First-principles data

| compound | case | theory | remark | stacking energy relative to AcBbA BcCaB [meV per unit cell] | interlayer spacing d (between the facing atomic planes) [Å] |
|---|---|---|---|---|---|
| a bilayer of α-In2Se3-type In2S3 (fourfold side down) on α-In2Se3-type In2S3 (fourfold side up) in AcBbA AbBcA stacking | at -4% biaxial strain, sites lettered from the bottom, anions in capitals | optB86b-vdW | not checked against measurements; a layer's own planes slip at some shifts, so it may keep its form only by symmetry | 74.69 | 3.652 |